First-principles data

When cubic potassium metaniobate (-1.2% [111] uniaxial strain) is calculated with DFT-PBEsol, the ΔE vs. the undeformed cell is 1.492 meV per atom and the uniaxial stress (tension positive) is -2.960 GPa.